r2SCAN (VASP) predicts that Cu_Ag at the (111) intrinsic stacking fault in elemental silver (Fm-3m, No. 225) (remark: not checked against measurements) has a segregation energy at the site closest to the fault plane (negative = bound) of 0.007 eV and a ΔE_seg (most favorable site near the fault, negative = segregation favored) of 0.001 eV.